First-principles data

TaPtAs2I2 (space group Pm, No. 6) was studied in PBE+D3(BJ), where its d_avg (I site to first-shell neighbours) equals 2.868 angstrom.
HfSnP2I2 (space group Pm, No. 6) was studied in PBE+D3(BJ), where its d_avg (I site to first-shell neighbours) equals 2.959 angstrom.